DFT results

r²SCAN run on Ta4CrW3N4 [I4mm], +1.5% biaxial strain in the (001) plane finished: volume = 12 Å³ per atom
rev-vdW-DF2 run on orthorhombic Au3 Ba2 In9 Sr1 [Fmm2, No. 42] finished: calculated band gap = 0.0 eV
HSE06 run on spinel CdIn2O4 [Fd-3m], at 12 GPa finished: lattice constant a = 9.000 Å, density = 7.398 g/cm³, mean distance to the nearest neighbour = 2.143 Å, shortest distance from O to its first shell of neighbours = 2.143 Å, longest distance from O to its first shell of neighbours = 2.144 Å, change in volume = -6.684 %; vs measured: CdIn2O4 (spinel, Fd-3m) at ambient pressure: a = 9.166 Å (powder), density 6.92 g/cm³ (powder)
HISS run on hexagonal Al1 C2 O1 Ti4 [P-6m2, No. 187] finished: density of states within about 0.2 eV of the Fermi level = 0.251 states/eV per atom, shear modulus (Hill average) = 157.0 GPa, Young's modulus (Hill average) = 372.0 GPa, elastic constant C11 = 431.1 GPa, elastic constant C12 = 80.70 GPa, elastic constant C13 = 86.16 GPa